Simulation summary

formula; space group; theory; result
TlSbCl6; C2/c; r2SCAN+rVV10; average volume per atom 26.5 Å3/atom
C17H15N2O2; Cc; r2SCAN+rVV10 shifted to the HSE06 gap; "n(0) 1.91; high-frequency dielectric constant 3.63; refractive index at 589 nm 2.02; long-wavelength birefringence 0.529; birefringence (λ = 589 nm) 0.701; direct absorption edge (α = 1 μm⁻¹) 3.09 eV"